DFT results

crystal & space group & functional & longitudinal elastic wave velocity [km s⁻¹] & transverse sound velocity v_t [km s⁻¹] & Debye temperature T_D [K] & measured \\
\hline
rhombohedral boron carbide & - & vdW-DF-cx & 13.5 & 8.30 & 1392 & longitudinal speed of sound = 13.42 km/s (ceramic, density 2.52 g/cm3), transverse speed of sound = 8.7 km/s (typical polycrystalline ceramic, density 2.52 g/cm3), Debye temperature = 1370 K (calorimetric) \\
Y2Fe14B & P42/mnm & BLYP & 5.54 & 2.91 & 403 & Debye temperature = 429 K (298 K) \\